| Compound | Space group | System | Functional | Remark | Result |
|---|---|---|---|---|---|
| monoclinic hafnium(IV) oxide | P21/c | As atom occupying an O lattice site, O site with CN = 3, charge q = +5, As off-site after optimization, akin to a close interstitial–vacancy pair, carrier scattering excluded, defect conc. 1E20/cm³ | HSE06 (partly with r²SCAN force constants) + T-matrix and Boltzmann transport | the same calculation in r2SCAN missed its lab check on dopants that give free carriers; the defect's scattering is probably a little low; the host's anharmonic force constants fit less well than usual | average rate of phonon scattering by defects at 1.5 THz from bond-stiffness changes alone 17 ns⁻¹; average rate of phonon scattering by defects at 2 THz from bond-stiffness changes alone 96 ns⁻¹; average rate of phonon scattering by defects at 3 THz from bond-stiffness changes alone 150 ns⁻¹; average rate of phonon scattering by defects at 4 THz from bond-stiffness changes alone 160 ns⁻¹; average rate of phonon scattering by defects at 6 THz from bond-stiffness changes alone 190 ns⁻¹; average rate of phonon scattering by defects at 8 THz from bond-stiffness changes alone 200 ns⁻¹ |
| ordered Hf0.5Zr0.5O2 | P21 | Fe at an interstitial site, ordered alloy, chemical potentials referenced to the elemental phases | DFT-HSE06 | a lower state may be missing; a hybrid suits this metal reservoir poorly; not checked against measurements | formation energy (E_F = E_g/2) 2.48 eV; stable charge state q at midgap E_F 2 e; formation energy at the VBM for charge state +4 -6.46 eV; formation energy at the VBM for charge state +3 -5.29 eV; formation energy at the VBM for charge state +2 -3.25 eV; formation energy at the VBM for charge state +1 -0.04 eV |
| zircon-type hafnium(IV) silicate | - | Co atom occupying a Hf lattice site, charge -3, spin 1, about C2v symmetry, nucleus: O with 1 Si at 1.59 Å, 1 Hf at 2.11 Å and 1 Co at 2.27 Å, 2.27 Å from the atom with the most spin, mean of 2 alike | r²SCAN on HSE06 geometries | in a test radical the isotropic part was over 25% off the all-electron value | a_iso(¹⁷O) -12.3 MHz; electron–nuclear dipolar coupling constant T for ¹⁷O (A∥ = A_iso + 2T) -1.34 MHz |
| uncovered Ti(0001) surface | - | reaction SiH2Cl2 → SiH2Cl* + Cl* (dissociative adsorption), slab model with a 1.19 nm² lateral cell | r²SCAN+rVV10 | other bonds change too; r2SCAN+rVV10's magnetism here may be an artefact | zero-point correction to ΔE_rxn, from the separated reactants to the product -0.06 eV |
| β-Si3N4(0001) (6.0 NH2/nm², 6.0 NH/nm²) | - | N atom (in a molecule with no bond to the surface; bonded to 2 C and Zr; accepting an H bond from N; one of 3 alike) of intact adsorbed ZrCp(NMe2)3, adsorption density 0.67 nm⁻² | HSE06 ΔSCF on r²SCAN+rVV10 geometries | its lab check passed, but had no case like this | N 1s core ionization energy (relative to the vacuum level of the surface with no adsorbate, calibrated using one experimental peak) 402.27 eV; ΔE_B(N 1s) relative to the substrate line 1.83 eV |
| the gas-phase protolysis Ta(CH3)3Cl2 + CH3CH2OH → Ta(CH3CH2O)(CH3)2Cl2 + CH4 | - | - | ωB97X-D3(BJ) | - | newly formed Ta–O bond distance in product 1 1.85 Å; Mayer bond order (MBO) of the newly formed Ta–O bond in the first product 1.22; net atomic charge of Ta in the first product by Hirshfeld partitioning 0.68 e; r(H–C) for the bond formed in the second product 1.10 Å; BO_Mayer(H–C) of the new bond in product 2 1.00 |
| RuH2(PF3)2* dissociation to RuH(PF3)2* + H* on the RuAl(110) surface exposing both Al and Ru | - | - | harmonic transition-state theory on RPBE//rev-vdW-DF2 | - | log10 k_b (s⁻¹ per site, unit coverages) at 300 °C 10.6 |
| wurtzite GaN | P63mc | P on N's site next to interstitial Ga, net spin 0 μB at charge +3 and 1 μB at charge +2, in a metastable form at charge +3 | DFT-r2SCAN | one charge is never the lowest (negative U); such values missed their lab check | luminescence band width at 0 K for capture of an electron by the defect with charge +3 0.32 eV; emission FWHM at 0 K for hole capture in charge state +2 0.35 eV |
| Ta2O5 in non-crystalline form | - | reaction Ta-O + HBr → Ta-Br + H-O of one molecule with one Ta-O bond, at the bond giving the lowest saddle point located | r²SCAN+rVV10 | barely checked against measurements; a learned potential made the glass; probably about 0.2 eV too low, to judge by coupled cluster on molecules; the search is unsure in glasses with a metal; the molecule may have easier ways to react; the attacked bond doesn't fully break | barrier to reaction from the molecule's energetically most favourable state beside the bond 0.23 eV |
| third transition state in the aqueous cleavage of the Si-N bond of Si(NHSiH3)2(NH2)-NHSiH3 (a cluster model of silicon nitride) by F⁻ with NH4⁺ | - | 3 further explicit waters, etchant at 1 mol/L, its parts already together, associative path; at this point: H transfer | ωB97M-V/SMD//B3LYP-D4 | - | Wiberg bond index (WBI) for the Si-N bond to the departing group 0.52; IAO net charge q(Si) of the central atom 1.72 e; net atomic charge of the leaving N from IAO population analysis -1.06 e |
| the gas-phase dissociative electron attachment e⁻ + SbH2(OtBu) → SbH(OtBu) + H⁻ | - | - | r²SCAN-D4//ωB97X-D3(BJ) | not checked against measurements | thermodynamic threshold (T = 0 K) 1.92 eV |
| amorphous In-Ga-Zn-O (In:Ga:Zn = 5:1:6) | - | metal with a share of the trapped electrons at interstitial H (charge -1; with two electrons trapped on metals) | LAK ΔSCF on r²SCAN geometries | not checked against measurements; a learned potential made the glass; most sites may ionize in a larger cell; some sites aren't minima in HSE06; most sites include a lasting rearrangement of the glass; most sites are probably less stable than at charge +1 | In 3d ΔBE spread (1σ over the 34 selected sites that are In) 0.19 eV; Zn 2p ΔBE spread (1σ over the 12 selected sites that are Zn) 0.26 eV |
| zinc-blende gallium monophosphide | F-43m | diffusion of interstitial Sb, path: the lowest for long-range travel, charge +1 | DFT-HSE06 | not checked against measurements | migration barrier 1.28 eV |
| reaction Ni(acac)2(g) + 6 (CH3)2NNH2(g) → Ni(s) + 3 C2H2(g) + 12 HCN(g) + 4 CO(g) + 22 H2(g) | - | acac: acetylacetonate | rev-vdW-DF2 | this method missed its lab check, putting depositions too far uphill | electronic energy of reaction 31.55 eV; free energy change of the reaction at 200 °C, 1 bar of each gas 2.70 eV; free energy change of the reaction at 300 °C, 1 bar of each gas -2.07 eV; free energy change of the reaction at 400 °C, 1 bar of each gas -6.89 eV |
| Pt(CH3)2(cod)* → Pt(CH3)2* + cod* step on the (111) facet of Pt | - | cod: 1,5-cyclooctadiene | RPBE//rev-vdW-DF2 | it probably has a faster way to split; no saddle, and the path may rise further | E_max of the proposed path vs. gas-phase reactant 0.39 eV |
| alpha-aluminum(III) oxide | R-3c | Rh at an interstitial site, charge +1, spin 1, about S6 symmetry, nucleus: Al with 6 O at 1.85 to 1.97 Å, 6.61 Å from the atom with the most spin, mean of 6 alike | DFT-HSE06 | the isotropic part lacks core polarization | smallest-magnitude principal value of the ²⁷Al hyperfine tensor 0.34 MHz; intermediate-magnitude principal value of the ²⁷Al hyperfine tensor 0.34 MHz; aluminum-27 A-tensor principal value with the largest magnitude 0.64 MHz |